First-principles data

RPBE-D3//r2SCAN+rVV10 run on AlMe3 adsorbed on fluorinated monoclinic HfO2(001), with 7.6 bridging F per nm², molecular adsorption, coverage 0.95 nm⁻² (remark: not checked against measurements; one of several forms of this termination; counts from the monomer, though the vapour can be largely dimers; the surface is metastable, as it has a lower form) finished: ΔE_ads (negative means binding) = -1.27 eV
RPBE on r2SCAN geometries run on Ti5Si3 (space group P63/mcm), Ni migration by the vacancy mechanism, on Ti's site, paired with a vacancy of Ti, rich limits set by the pure elements or spontaneous vacancies, ignoring other compounds (remark: the same calculation in r2SCAN missed its lab check; a lower electronic state may exist; diffusion in real samples may be far faster) finished: activation energy for diffusion including vacancy formation in the titanium-rich limit = 4.95 eV, activation energy for diffusion including vacancy formation in the silicon-rich limit = 3.75 eV
rev-vdW-DF2//r2SCAN+rVV10 run on surface-hydroxylated hexagonal La₂O₃(0001) with a rearranged, OH-bearing structure, after replacement of 10.0 × 10¹⁴ OH/cm² with Cl, 1.20 nm² supercell (remark: a rebuilt layer, which a real surface needn't reach) finished: vacuum level shift relative to the unmodified surface, referenced to the electrostatic potential deep in the slab = 2.01 eV
r2SCAN run on amorphous In-Ga-Zn-O (In:Ga:Zn = 1:3:2), O atom (bonded to 2 In and 1 Ga; 2.92 Å from the defect) at interstitial H (charge -1; as H on metal; nearest metals In at 1.7 Å, Zn at 1.9 Å, Ga at 2.3 Å, Ga at 2.9 Å and In at 3.3 Å) (remark: not checked against measurements; a learned potential made the glass; usually not the lowest form at this charge; without the cell's charged background, about 0.2 eV higher per unit of positive charge; with the core hole its sign may differ) finished: initial-state chemical shift of the O 1s binding energy from its mean in the defect-free film = 0.21 eV, initial-state O 1s core-level shift (CLS) from the same atom's binding energy in the pristine structure = 0.16 eV
r2SCAN+rVV10 run on β-Si₃N₄(0001) with mixed OH/NH termination (6.0 and 6.0 groups per nm², respectively), reaction O-H* + Ru(chd)(CO)3 → O-Ru(CO)3(chd·H)* (Ru(chd)(CO)3 = tricarbonyl(1,3-cyclohexadiene)ruthenium), surface cell area 1.50 nm² (remark: this method missed its lab check on barriers; a lower path may exist; the slab has a lower form) finished: ΔE‡ (from the adsorbed state) = 1.23 eV, ETS − E(separated reactants) = 0.54 eV
transition-state theory on optB88-vdW//r2SCAN+rVV10 run on clean Ru(0001), tricarbonyl(2,3-dimethylbutadiene)ruthenium adsorbed on a full inhibitor layer of acetylacetone (enol) (bound by Hacac → C5H7O2* + ½ H2; 2.5 per nm²), less one molecule per cell,, surface cell area 1.57 nm² (remark: not checked against measurements; it binds more strongly between the inhibitors; the inhibitors move aside, over an unknown barrier; with estimated vibrations) finished: Arrhenius Ea for molecular desorption at 250 °C = 0.86 eV, base-10 logarithm of the rate constant for desorption of the intact molecule in s⁻¹ at 150 °C = 9.5, base-10 logarithm of the rate constant for desorption of the intact molecule in s⁻¹ at 250 °C = 11.5, base-10 logarithm of the rate constant for desorption of the intact molecule in s⁻¹ at 350 °C = 12.8
HSE06 run on near-interface V_O in a HfO₂/SiO₂/Si(001) heterostructure, 0.2 Å into the Si from interface 4, the lower (001) face of Si against SiO2, at a site bonded to 2 Si (remark: one site in one model; one charge is only metastable; this method missed its lab check) finished: Et − Ev (0/-1), Si = 2.64 eV, distance of the (0/-1) trap level below EC of Si = -1.51 eV, Et − Ev (0/-1), a-HfO₂ = 5.85 eV, (0/-1) charge transition level below the CBM of amorphous HfO₂ = -0.30 eV, Et − Ev (0/-1), a-SiO₂ = 6.41 eV, (0/-1) charge transition level below the CBM of amorphous SiO₂ = 1.06 eV
r2SCAN run on interstitial Mo in amorphous Pd₈₀Si₂₀, relaxation started from the biggest holes in the network, averaged over sites (remark: not checked against measurements; a learned potential made the glass) finished: dissolution energy relative to bulk Mo = 1.49 eV
LAK on r2SCAN geometries run on amorphous gallium zinc oxide with an atomic Ga:Zn ratio of 5:1, O atom (neighbours Ga at 1.85 Å (which has 4 O), Ga at 1.92 Å (4 O), Ga at 1.99 Å (4 O); 2.22 Å from the defect) at an O vacancy (charge +2; the missing O was bonded to 4 Ga; nearest metals Ga at 1.9 Å, Ga at 2.1 Å, Ga at 2.2 Å, Ga at 2.4 Å and Ga at 3.6 Å) (remark: such values missed their lab check; a learned potential made the glass) finished: ¹⁷O quadrupolar coupling constant C_Q = 6.00 MHz, quadrupolar asymmetry = 0.70
r2SCAN ΔSCF on r2SCAN+rVV10 geometries run on clean (010) face of orthorhombic NiSi (Pnma, shortest axis b), F atom (bonded to C; one of 2 alike) of intact adsorbed CF2, 0.89 nm⁻² coverage (remark: not checked against measurements; the thin slab distorts; the surface is metastable, as it has a lower form; at best metastable, as a reacted form is lower; a bond of the surface opens) finished: F 1s binding energy plus the adsorbate-free surface's work function minus the 1s binding energy of F bonded to C in gaseous CF₂ = -4.82 eV, initial-state component of the F 1s binding energy shift with respect to F bound to C in gaseous CF₂, vacuum-referenced by adding the adsorbate-free surface's work function = -1.61 eV, final-state contribution to the F 1s core-level shift relative to F bonded to C in gas-phase CF₂, with the work function of the adsorbate-free surface added = -3.21 eV
rev-vdW-DF2 run on Al(CH₃)₂/Mo(321) (remark: this method missed its lab check) finished: energy of formation from Al(s), CH₄(g) and H₂(g) = -0.84 eV
r2SCAN run on Si (space group Fd-3m), substitutional Ge on the Si site at the 90° Shockley partial dislocation, Burgers vector 1/6⟨112⟩, line along ⟨110⟩, glide plane (111), core structure: glide set, with the double-period reconstruction, one defect per 15.4 Å of line (remark: this method missed its lab check) finished: binding energy to the dislocation (positive = attractive) at a Fermi level 0.07 eV above the VBM = 0.09 eV, binding energy to the dislocation (positive = attractive) at a Fermi level 0.59 eV above the VBM = 0.09 eV
a mean-field microkinetic model on RPBE//rev-vdW-DF2 (worse than guessing on published processes) run on thermal ALD of NiAl on Al/Ni-terminated NiAl(110) from Ni(tmeda)Cl2, then Al(CH3)3, doses: 10 Pa for 2 s then 100 Pa for 10 s, with 5 s purges, tmeda: tetramethylethylenediamine (remark: this model missed its lab check; the model has no sink for the precursor's carbon, so any that stays limits growth; the precursor may be bound too weakly, as this method favours another spin; no growth of NiAl, with solid C favoured; that may be false, as this functional puts deposition too far uphill) finished: net per-cycle Al growth at 200 °C = 0.00 atoms/nm², net per-cycle Ni growth at 200 °C = 0.00 atoms/nm²
ωB97M-V//ωB97X-D3(BJ) run on [GaH₃(OH₂)]⁻ (loose complex) → H⁻ + GaH₂(OH₂) in the gas phase (remark: not checked against measurements) finished: D(0 K) = 2.92 eV
r2SCAN-D4//ωB97X-D3(BJ) run on gas-phase DEA pathway from AlCl₂(OH₂) to Cl plus an AlCl(OH₂)⁻ ion consisting of weakly bound subunits (remark: not checked against measurements) finished: thermodynamic threshold energy at 0 K = 3.44 eV
r2SCAN + harmonic transition-state theory run on dangling bond on an As atom bonded to two Ga and one Al, close to the interface of As-terminated GaAs(001) with Al₂O₃, 1.0 Å into the GaAs from interface 2, the lower As-terminated (001) face of GaAs against Al2O3, total charge 0, reaction: As-H → bare As + H in a nearby bond (remark: one path at one site in one model; the bonds that change differ from those named; the products have a lower arrangement; only H's modes are counted; no tunnelling; not checked against measurements) finished: deuterium kinetic isotope effect (kH/kD) for the backward reaction at 125 °C = 2.2, deuterium kinetic isotope effect (kH/kD) for the backward reaction at 400 °C = 1.8
ωB97X-D3(BJ) run on gaseous ReO2F⁺, doublet, cation of: fluorodioxorhenium finished: Re–O distance (center to ligand) = 1.650 Å, interatomic distance d(Re-F) = 1.801 Å, F–Re–O angle = 118 degrees, θ_O-Re-O = 109 degrees
r2SCAN ΔSCF on r2SCAN+rVV10 geometries run on surface-hydroxylated m-ZrO₂(001) (7.5 OH_br/nm²), O atom (in ClMoO2; bonded to Mo) of the adsorbed product of the step O-H* + MoO2Cl2 → O-MoO2Cl* + HCl, 0.93 nm⁻² coverage (remark: its lab check passed, but had no case like this; the product may have lower forms) finished: O 1s binding energy (referenced to the vacuum level of the adsorbate-free surface, calibrated to one measured line) = 535.58 eV, O 1s core-level shift with respect to the substrate line = 0.56 eV, initial-state component of the O 1s binding energy shift with respect to the substrate line = 0.79 eV, final-state contribution to the O 1s core-level shift relative to the substrate peak = -0.23 eV
ωB97M-V//r2SCAN+rVV10 run on fivefold site of ScF₃(100), reaction Sc(acac)* + F* + Hacac(g) → Sc(acac)2* + HF(g) at a top Sc atom (originally bonded to 5 F), 1.62 nm² supercell (remark: not checked against measurements; a state may be metastable; crowded by its periodic images) finished: reaction energy of ligand uptake = 0.26 eV
optB88-vdW on rev-vdW-DF2 geometries run on clean W(110), ordered monolayer of the phosphonic acid C6H7O3P (R-PO(OH)2 → RPO3* + H2, R = phenyl), 3.54 × 10¹⁴ molecules/cm², 1 per cell (remark: not checked against measurements) finished: ΔE_rxn per molecule (vs uncoated surface + gas, negative if favourable) = -3.85 eV
transition-state theory on PBE0-D3(BJ)//ωB97M-V run on gas-phase reaction Y(iPr-fmd)3 + H2O → Y(OH)(iPr-fmd)2 + HiPr-fmd, iPr-fmd: N,N'-diisopropylformamidinato (remark: not checked against measurements; the saddle lies below the separated products; the reactants first form a complex; the barrier from the reactants' complex may be much higher) finished: log10 of the pseudo-first-order rate constant in s⁻¹ at 100 Pa of co-reactant and 200 °C = 6.8, log10 of the pseudo-first-order rate constant in s⁻¹ at 100 Pa of co-reactant and 300 °C = 6.3, log10 of the pseudo-first-order rate constant in s⁻¹ at 100 Pa of co-reactant and 400 °C = 5.9
HSEsol run on rock salt MgO, lithium-for-magnesium substitution (LiMg), charge-state-specific ground-state geometry (remark: one charge would lose its carrier to a band; not checked against measurements) finished: donor level (+1/0) above Ev = 0.00 eV, rate of change with pressure of ET − EV for the (+1/0) level = -7 meV/GPa, d[EC − ε(+1/0)]/dP = 71 meV/GPa
HSE06-D3(BJ)//r2SCAN+rVV10 with a CCSD(T) cluster correction run on (0001)-oriented α-quartz (SiO₂) with 9.7 × 10¹⁴ geminal surface hydroxyls per cm², etch step (*O)Si(OH)3 + H2O(g) → *OH + Si(OH)4(g) (H2O breaking the last Si-O back bond; once the site has reacted with 1 H2O), cell area 1.44 nm² (remark: not checked against measurements) finished: energy change on adsorption of the intact reactant (negative if bound) = -0.62 eV, reaction energy from separated reactants to separated products = 1.14 eV, ΔE_rxn from isolated reactants to adsorbed products (before desorption) = -0.28 eV
r2SCAN run on polar orthorhombic (Pca21) ZrO₂ with La on 12.5% of the cation sites and Ta on 12.5% of the cation sites, fully relaxed, one Zr₂₄La₄Ta₄O₆₄ special quasirandom structure (SQS), single-domain, x_1 along the long axis and x_3 along P, with P referenced to fluorite (remark: not checked against measurements; the polar phase is strongly distorted; functionals disagree widely) finished: piezoelectric coefficient e33 = -0.93 C m⁻²
LAK on r2SCAN geometries run on a-InGaZnO₄ obtained at a quenching rate of 3 K ps⁻¹, O atom (bonded to 1 In and 3 Zn; 3.05 Å from the defect) at an O vacancy (charge +2; the missing O was bonded to 1 In and 2 Ga; nearest metals Ga at 2.4 Å, Zn at 2.7 Å, Ga at 2.7 Å, In at 2.8 Å and Zn at 2.8 Å) (remark: such values missed their lab check; a learned potential made the glass; the sign means little, as η is near 1) finished: ¹⁷O quadrupolar coupling constant C_Q = -3.13 MHz
HSE06 ΔSCF run on Al₂O₃ on (001)-oriented Si, Si atom (bonded to 1 H at 1.49 Å and 3 Si at 2.34 to 2.40 Å; 0.6 Å into the Si from the interface) in a stack (remark: atoms' shifts narrowly missed their lab check; one small model of the interface; the frozen core made Si's shifts 12% too large in test molecules) finished: silicon 2p binding energy minus its average over the interior of the Si layer = 0.07 eV
HSE06 (partly with r2SCAN force constants) + T-matrix and Boltzmann transport run on zinc blende SiC, sodium-for-silicon substitution (NaSi), neutral defect with 3 unpaired electrons (remark: the same calculation in r2SCAN missed its lab check; leaves out scattering by the defect's spin or reorientation; may not be converged in the phonon mesh; the change in the bonds probably reaches beyond the atoms calculated; from a small supercell, whose images affect the defect strongly) finished: defect concentration nd that lowers κL by 10% at 300 K = 2.6e+18 cm⁻³, defect concentration nd that lowers κL by 50% at 300 K = 5.7e+19 cm⁻³
HSE06 on r2SCAN+rVV10 geometries run on Sr in place of Hf at the 180° domain wall on (010) in polar orthorhombic (Pca21) Hf0.5Zr0.5O2, with the tetragonal pattern reversed and the polar layers in register, which is locally Pbca, cations ordered in planes that alternate along c, charge -2, defect at (0, 0, 0) of the non-polar parent's cell, one defect per 53 Å² of wall (remark: not checked against measurements; uncorrected for its images' field, which can attract the wall) finished: energy of attraction between the defect and the domain wall (negative if they repel) = 0.114 eV, abs(ΔE) between the two domains = 0.000 eV
r2SCAN run on amorphous Ga-Zn oxide (Ga:Zn = 2:1), O atom (bonded to 3 Ga at 1.84 to 1.95 Å), defect-free, quenched sample 1 (remark: such values missed their lab check; a learned potential made the glass) finished: ¹⁷O quadrupolar coupling constant C_Q = 4.93 MHz, quadrupolar asymmetry = 0.43
transition-state theory on RPBE//r2SCAN+rVV10 run on otherwise clean silicon (001)-(2×1) surface, reaction Cl* + H* → HCl(g) (recombinative desorption) at neighbouring atoms of two dimers in one row (Ge-Cl and Ge-H), 2.36 nm² supercell (remark: r2SCAN+rVV10 missed its lab check on barriers; a state with two lone dangling bonds may have a lower, spin-polarized form; the products lie above the transition state) finished: log k (base 10, s⁻¹), 400 °C = 5.4, log k (base 10, s⁻¹), 600 °C = 7.1, log k (base 10, s⁻¹), 800 °C = 8.2, log k (base 10, s⁻¹), 1000 °C = 9.0
PBE0-D3(BJ)//ωB97X-D3(BJ) run on gas-phase ion-pair formation e⁻ + ZnCl(hfac) → ZnCl⁺ + hfac⁻ + e⁻, hfac: hexafluoroacetylacetonato (remark: not checked against measurements) finished: thermodynamic threshold energy at 0 K = 9.15 eV
HSE06 on r2SCAN geometries run on amorphous indium zinc oxide with an atomic In:Zn ratio of 1:2, In atom (bonded to 5 O at 2.05 to 2.21 Å), pristine structure from quench run 1 (remark: such values missed their lab check, which had only other elements; a learned potential made the glass) finished: QCC C_Q for In-115 = -206 MHz